With r²SCAN+rVV10, we obtain for the reaction O-H* + BCl3 → O-BCl2* + HCl (first ligand exchange) on hydroxylated monoclinic HfO2(-111), with 2.3 terminal OH, 2.3 bridging OH and 2.3 H2O per nm² (1.31 nm² cell) (remark: other bonds change too) an outward dipole moment of the cell at the transition state relative to the unreacted surface of -0.69 e Å.

Calculations on a tin–copper defect pair (Sn_Si–Cuᵢ) in α-quartz SiO₂ (P3₂21) (charge 0, spin 1/2, about C1 symmetry, nucleus: O with 1 Si at 1.61 Å, 1 Cu at 1.97 Å and 1 Sn at 2.10 Å, 2.1 Å from the atom with the most spin) with PBEsol on HSE06 geometries (remark: this charge is never the stable one; the sign means little, as η is near 1) yield an oxygen-17 quadrupole coupling constant (QCC) of -3.79 MHz.